When Ti2Si2O7 (space group C2/m, No. 12) is calculated with HSE06, on the structure from r2SCAN, of the electrons alone, at long wavelengths, the birefringence is 0.073 and the refractive index (RI) is 1.842.
When K3V3O8 (space group P-3m1, No. 164) (gap: HSE06, wavelength: 589, thickness: 500) is calculated with an independent-particle absorption spectrum (r2SCAN+U, shifted to HSE06's gap), the theoretical offset of the absorption edge above E_g is 0.09 eV, the index of refraction n for 589 nm light is 2.03 and the birefringence at 589 nm is 0.008.